Simulation summary

Ba2GaSbO6 in P4/mmm was studied in LDA, where its Voigt–Reuss–Hill shear modulus equals 108.9 GPa, its polycrystalline Young's modulus (Hill) equals 265.5 GPa, its C11 equals 312.2 GPa, its C12 equals 90.97 GPa, its C13 equals 91.57 GPa and its C33 equals 251.9 GPa. MnTe in Cmcm was studied in PBEsol, where its a-axis lattice constant equals 3.889 angstrom, its lattice parameter b equals 7.387 angstrom, its lattice parameter c equals 5.767 angstrom, its density equals 7.318 g cm⁻³, its average distance from each atom to its closest neighbor equals 2.731 angstrom and its shortest Mn–neighbor distance in the first coordination shell equals 2.731 angstrom. When MnTe (hexagonal, P63/mmc) is measured, the density is 6 g/cm³ (298 K).